DFT results

compound, symmetry, system, functional, remark, result
amorphous InGaZnO₄ cooled from the melt at 3 K/ps, -, "Ga atom (bonded to 4 O; 2.87 Å from the defect) at an O vacancy holding one H (charge +1; as H on metal; the missing O was bonded to 1 Ga and 2 Zn; nearest metals Ga at 1.5 Å, Zn at 2.0 Å, Zn at 2.6 Å, Ga at 2.9 Å and Ga at 2.9 Å)", r2SCAN, such values missed their lab check; a learned potential made the glass; includes a lasting rearrangement of the glass, quadrupole coupling C_Q of ⁷¹Ga -13.5 MHz; field-gradient asymmetry η 0.60
gas-phase ion-pair dissociation e⁻ + RuF₄ → RuF₃⁺ + F⁻ + e⁻, -, -, PBE0-D3(BJ)//ωB97X-D3(BJ), not checked against measurements; a ground state's spin is unsure, thermochemical threshold energy at 0 K 10.84 eV
diamond cubic Si, Fd-3m, "Sn on Si's site next to interstitial H, charge -1, C3v symmetry, local vibrational mode: the 2nd highest of 2, a bend or wag of H across its bond to Si, 2-fold degenerate", PBEsol at r²SCAN's lattice, -, "harmonic wavenumber (64-site cell, one k-point) 751 cm-1"
"bare Pt(111) following chlorine adsorption, 3.7 × 10¹⁴ cm⁻² Cl added", -, "reaction Cl(g) → Cl(surface), A = 0.80 nm² per surface cell", r²SCAN+rVV10, this method missed its lab check; r2SCAN+rVV10's magnetism here may be an artefact, mean reaction energy (from zero up to this coverage) -2.92 eV
CH₃CH(CH₃)NCHCHNC(CH₃)CH₃* dissociation to CH₃CH(CH₃)NCHCHNC(CH₂)CH₃* + H* on the NiSi(111) surface exposing both Ni and Si, -, -, harmonic transition-state theory on r²SCAN+rVV10//rev-vdW-DF2, the same calculation in rev-vdW-DF2 missed its lab check on barriers, "log10 of the backward rate constant in s⁻¹ (300 °C, per site at unit coverages) -2.8"
m-hafnium oxide, -, "interstitial titanium (Tiᵢ), total magnetic moment 1 μB for q = +3 and 0 μB for q = +2", HSE06, the spin is unsure; the host also self-traps holes; such energies were too low in their lab check, vertical emission energy if radiative (hole capture at charge +2) 2.27 eV; vertical photoionization energy (hole release from charge +3) 4.17 eV
aluminum nitride (AlN), -, "relaxation time approximation (RTA), T = 300 K", r²SCAN + Boltzmann transport (3- and 4-phonon and isotope scattering), -, phonon frequency (below which 10% of the heat is carried) 1.7 THz; phonon frequency (below which 50% of the heat is carried) 5.3 THz; phonon frequency (below which 90% of the heat is carried) 11 THz
hexagonal boron nitride, -, "complex formed by a carbon substitutional on nitrogen and a carbon substitutional on boron (C_N–C_B), expt. lattice, q = +1, C2v", HSE06, -, mean distance from C to 2 N neighbours (for the defect's C nearest to N) 1.364 Å; bond length C-C (at the defect) 1.432 Å
the transition state of the gas-phase protolysis Ni(acac)2 + N2H4 → Ni(NH2NH)(acac) + Hacac, -, "singlet path, step 1 of 2; Hacac: acetylacetone (enol), acac: acetylacetonate", ωB97X-D3(BJ), spin-contaminated, magnitude of the imaginary frequency 70 cm-1; total Hirshfeld charge on the first reactant's atoms -0.32 e; magnitude of the net spin population on the first reactant's atoms 0.04
clean (0001) surface of the β polymorph of Si₃N₄, -, "band of the antisymmetric Si-N stretch of N bonded to Hf and two Si (3 modes per cell) at the reacting site after the step HfCl4 → HfCl3* + Cl*, A_cell = 1.5 nm²", r²SCAN+rVV10, such values missed their lab check in r2SCAN+rVV10; the product may have lower forms, harmonic wavenumber of the band's lowest mode 952 cm-1; harmonic wavenumber of the band's highest mode 974 cm-1; harmonic wavenumber (as seen by a field normal to the surface) 954 cm-1; harmonic wavenumber (as seen by a field parallel to the surface) 969 cm-1
OH-terminated amorphous Al₂O₃ (7.2 OH nm⁻²), -, "Cl atom (bonded to Si; Cl-Si 2.03 Å; one of 4 alike) of intact adsorbed Si2Cl6, surface concentration Γ = 0.90 nm⁻²", HSE06 ΔSCF on r²SCAN+rVV10 geometries, "not checked against measurements; one small patch, and a learned potential made the glass; the surface is metastable, as it has a lower form; a bond of the surface opens", core-level Cl 2p3/2 binding-energy shift (relative to Cl bonded to Si in gaseous Si2Cl6) -1.66 eV
added Cu atom in a-Cu₅₀Ta₅₀, -, "starting positions at the largest voids, after relaxation, mean over sites", r2SCAN, a learned potential made the glass, Bader charge of Cu (at the easiest hop's saddle) -0.49 e; Bader volume of Cu (at the easiest hop's saddle) 13.2 Å³; magnetic moment of Cu (at the easiest hop's saddle) 0.0 μB; distance from Cu to its nearest atom (at the easiest hop's saddle) 2.29 Å
"In-Ga-Zn oxide (amorphous, 2:3:1 metal atomic ratio)", -, "O atom (bonded to 1 In, 2 Ga and 1 Zn at 1.85 to 2.15 Å), pristine, quenched model 1", HSE06 on r²SCAN geometries, such values missed their lab check; a learned potential made the glass, quadrupole coupling C_Q of ¹⁷O 2.86 MHz
clean (110) surface of RuAl, -, "F atom (bonded to Al and Ru of the surface; one of 2 alike) of reacted NF3 (split into N (on Al and Ru) and 3 × F (on Al and Ru)), surface concentration Γ = 1.00 nm⁻²", r²SCAN on r²SCAN+rVV10 geometries, other products may be lower, "Bader charge of F (ground state) -0.83 e; Bader charge of F (with the core hole, counting its charge) -0.10 e; adsorbate's gain of Bader electrons with the core hole (which overstates the charge transfer) 0.30; range of the initial-state F 1s shifts over the like atoms (highest less lowest) 0.07 eV"
reaction of H₃PO₄(aq) with the low-k SiOCH model cluster Si(CH₃)₂F-OSiH₃ that cleaves the Si–O bond, -, "3 additional explicit H₂O, etchant at 1 mol L⁻¹, associative reaction path", B3LYP-D4/C-PCM, this method missed its lab check, Gibbs energy rise at 25 °C (between the two points that set ωB97M-V's barrier) 83.9 kJ/mol
Nb3Rh, Pm-3n, r2SCAN structure, LAK + Boltzmann transport with a constant mean free path, not checked against measurements, "transverse orbital magnetoresistance Δρ/ρ (averaged over three axes, with field times mean free path at 100 T nm) 1.4 %; transverse orbital magnetoresistance Δρ/ρ (averaged over three axes, with field times mean free path at 1000 T nm) 28 %; longitudinal orbital magnetoresistance Δρ/ρ (averaged over three axes, with field times mean free path at 100 T nm) 0.73 %; longitudinal orbital magnetoresistance Δρ/ρ (averaged over three axes, with field times mean free path at 1000 T nm) 5.7 %"